Calculated properties

Within PBE, Al replacing Sn (Al_Sn) in Sn₂PtSe₆ (space group P3̄m1) (1/8 substitution) (remark: doubtful) is found to have a net spin magnetisation per cell of 0.000 μ_B and a largest local spin magnetic moment μ_spin of 0.000 μ_B. Within LDA, Y₂InCu₃O₆ (space group C2/m) is found to have a volume of 14.3 Å3/atom. Within PBE+D3(BJ), the (110) facet of β′-CuZn (6.2 Å thick film) is found to have an E_vac − EF of 4.55 eV. Within PBE+D4, the (112̄0) facet of BaCd₂Sb₂ (space group P3̄m1) (7.3 Å thick film) (remark: doubtful: it includes the strain energy of another functional's geometry) is found to have a surface energy per unit area of 0.57 J m⁻².